First-principles data

* LaHgS2 [Pmma]: HISS calculated bandgap energy 0.00 eV
* In₂GaAlN₄ [R3m, rhombohedral]: r²SCAN+SOC calculated bandgap energy 0.86 eV
* SiSn [P3m1], +2.4% biaxial strain in the (10-10) plane: HISS calculated bandgap energy 0.00 eV
* TaMo₂WN₄ [Amm2, orthorhombic]: hybrid DFT (HSE06) calculated bandgap energy 0.00 eV
* TaTi₅Rh₂ [P4̄m2, tetragonal]: r²SCAN+SOC calculated bandgap energy 0.00 eV
* In₄PAs₂Sb [P4̄2m, tetragonal]: hybrid DFT (HSE06) calculated bandgap energy 0.29 eV
* rock-salt TaC [Fm-3m]: MS2 calculated bandgap energy 0.00 eV
* CrRh₂ [C2/m, monoclinic]: HISS calculated bandgap energy 0.00 eV